Calculated properties

r2SCAN+rVV10 run on anatase TiO2 supercell of 16 formula units with 2 Ti replaced by Al and 1 O vacancy, lowest-energy arrangement identified, zero stress, space group P2/m, ideal anatase cell setting with a ≤ b (remark: not checked against measurements; its symmetry isn't settled) finished: lattice constant a = 3.720 Å, lattice constant b = 3.811 Å, lattice constant c = 9.612 Å, volume per formula unit = 34.07 Å³, largest deviation of a cell angle from 90° = 1.1 degrees
r2SCAN+rVV10 run on perovskite SrTiO3 with 2 N for O and 1 O vacancy in 4 formula units, lowest arrangement found, stress-free, space group P1, pseudocubic axes a ≤ b ≤ c (remark: not checked against measurements) finished: lattice constant a = 3.902 Å, lattice constant b = 3.920 Å, lattice constant c = 3.966 Å, volume per formula unit = 60.66 Å³, mean bond angle at the anions that join octahedra = 167.2 degrees, largest deviation of a cell angle from 90° = 0.3 degrees